Within GGA-PBEsol, a film with its surfaces parallel to the (11-20) planes of La2Rh (thickness ≈ 8 Å, Y substituted for the outermost La) is found to have a work function of 3.34 eV. the (11-20) HfPdNiAl surface [P-6m2] (t_film = 8.3 Å) was studied in r²SCAN, where its work function equals 4.42 eV. the (100) CrRu2 surface [C2/m] (t_film = 4.6 Å) was studied in HSEsol, where its work function equals 4.37 eV. Within GGA-PBEsol, the (11-20) UPt surface [R-3m] (t_film = 4.3 Å) is found to have a work function of 4.02 eV. the (11-20) LiNbO3-type LiReO3 surface (t_film = 10.1 Å) was studied in AM05, where its work function equals 4.39 eV. the (11-20) NbW4Mo surface [P3m1] (t_film = 4.5 Å) was studied in r2SCAN+SOC, where its work function equals 4.58 eV. Within GGA-PBEsol, the (001) Y2CuTe surface [Cmcm] (t_film = 8.7 Å) is found to have a work function of 3.29 eV. the (110) ScAuCuGa surface [F-43m] (t_film = 8.9 Å) was studied in EV93, where its work function equals 3.48 eV.